Computed values

We ran HSE on ordered Rb0.5K0.5SbS2 [#5] ((001) in-plane biaxial strain of +0.8%) and found that its lattice constant a is 9.051 Å, its lattice constant b is 9.823 Å, its lattice constant c is 6.898 Å, its density is 3.152 g/cm³, its mean distance to the nearest neighbour is 2.647 Å and its shortest distance from Rb to its first shell of neighbours is 3.333 Å.

We ran r²SCAN on AlB2N3 [I-4m2] (+1.5% biaxial strain in the (110) plane) and found that its lattice constant a is 2.718 Å, its lattice constant c is 12.07 Å, its density is 3.376 g/cm³, its mean distance to the nearest neighbour is 1.659 Å, its shortest distance from N to its first shell of neighbours is 1.623 Å and its longest distance from N to its first shell of neighbours is 1.630 Å.